Computed values

* NiAl2GeO6 (space group R3, rhombohedral): HSE06 formation energy -2.36 eV/atom
* Pd4Cu5 (space group P-3m1, trigonal), ISPIN = 1: r2SCAN formation energy -0.10 eV/atom
* Ge3C3Sb2 (space group P3, trigonal): r²SCAN+rVV10 formation energy 0.04 eV/atom
* rock-salt YS: r2SCAN formation energy -2.26 eV/atom
* InGaSe (space group P3m1, trigonal): r²SCAN+rVV10 formation energy -0.31 eV/atom
* Sn(NO3)2 (space group P213, cubic): r²SCAN+rVV10 formation energy -0.57 eV/atom
* MgTcO3 (space group R3c, rhombohedral): HSE06 formation energy -2.07 eV/atom
* BaZr4Si2 (space group P42/mnm): r2SCAN formation energy -0.32 eV/atom
* Sr2SiS4 (space group P21): r²SCANh formation energy -1.85 eV/atom
* LuO (space group Fm-3m, cubic): r2SCAN formation energy -2.83 eV/atom
* Ca3NbO5 (space group P21/c, monoclinic): r2SCAN formation energy -3.11 eV/atom
* Au2SnMoS6 (space group P21/m, monoclinic): r²SCAN+rVV10 formation energy -0.19 eV/atom
* ZrSnO3 (space group Pca21, orthorhombic): r²SCAN+rVV10 formation energy -2.80 eV/atom
* Cr4Si3 (space group P-31m): r2SCAN formation energy -0.12 eV/atom
* NbRuS4 (space group C2/c): r²SCAN+rVV10 formation energy -0.91 eV/atom
* Sr2InAlO5 (space group P21/c): r2SCAN formation energy -2.83 eV/atom